Computed values

orthorhombic Co1 S4 V1 in Cmmm by SevenNet-0 (machine-learned potential) -> cell volume per atom 15.8 A^3/atom